First-principles data

Ta₄Ge₃C in #215
functional: DFT-LDA
volume: 20 Å³ per atom

Cd₄HfSnO₈ in #10, +1% equibiaxial strain in (010)
functional: MACE-MPA-0 (machine-learned potential)
volume: 13 Å³ per atom

NbTi₅C₂N₂ in #5, +2% equibiaxial strain in (001)
functional: PET-OMat-S (machine-learned potential)
volume: 12 Å³ per atom

TiMo in Cmmm, -2.4% uniaxial strain along [010]
functional: optB88-vdW
volume: 16 Å³ per atom